Calculations on CuAg3 (I4/mmm, No. 139) with r2SCAN meta-GGA yield a V/N of 16 A^3/atom. With HSE06 hybrid DFT, we obtain for Cu2CdGeSSe3 (Cm) (at 2 GPa) a V/N of 22 A^3/atom.